First-principles data

Task: estimate the DFT (PBE) result for monoclinic Bi4O4SeTe [C2/m, no. 12] (ε_[001] = -1.5%, uniaxial).
Answer: maximum first-shell bond length around oxygen 2.365 angstrom and strain averaged over the two transverse directions 0.484 %

Task: estimate the DFT (PBE) result for orthorhombic Al2SiO5 [Pnnm, no. 58].
Answer: maximum first-shell bond length around oxygen 1.843 angstrom

Q: What does DFT (PBE) give for Li2MnNbO4 [Imma] (-0.75% biaxial strain in the (010) plane)?
A: The maximum first-shell bond length around oxygen is 2.257 angstrom and the strain along the (010) plane normal is 0.534 %.

Q: What does DFT (PBEsol) give for orthorhombic TiBaO3 [Amm2, no. 38] (biaxial ε∥ = +1%, (010) plane)?
A: The maximum first-shell bond length around oxygen is 2.009 angstrom and the strain along the (010) plane normal is -0.412 %.

Task: estimate the DFT (PBEsol) result for monoclinic MnCa3O4 [C2/m, no. 12] (biaxial ε∥ = -0.5%, (010) plane).
Answer: maximum first-shell bond length around oxygen 2.392 angstrom and strain along the (010) plane normal 0.355 %

Task: estimate the DFT (PBEsol) result for triclinic TiGeSi2N4O2 [P1, no. 1] (ε_[010] = -1.2%, uniaxial).
Answer: maximum first-shell bond length around oxygen 1.794 angstrom and strain averaged over the two transverse directions 0.356 %

Q: What does DFT (PBE) give for orthorhombic ordered BaZr0.5Ti0.5O3 [Pmm2, no. 25] (biaxial ε∥ = -0.75%, (001) plane)?
A: The maximum first-shell bond length around oxygen is 2.165 angstrom and the strain along the (001) plane normal is 0.664 %.

Q: What does DFT (PBE) give for monoclinic Zn2MgO3 [Cm, no. 8] (biaxial ε∥ = +1%, (010) plane)?
A: The maximum first-shell bond length around oxygen is 2.029 angstrom and the strain along the (010) plane normal is -0.984 %.